Simulation summary

formula  space group  case  method  remark  isotropic part of the fluorine-19 hyperfine coupling [MHz]  ¹⁹F axial hyperfine parameter (A∥ − a_iso)/2 [MHz]
tetragonal ZrSiO4  #141  F-N pair (F_O–N_O), charge +1, spin 1/2, about Cs symmetry, nucleus: F with 1 Si at 1.66 Å and 2 Zr at 2.34 to 2.61 Å, part of the defect, 2.61 Å from the atom with the most spin  PBEsol on HSE06 geometries  in a test radical the isotropic part was over 25% off the all-electron value  -11.8  2.21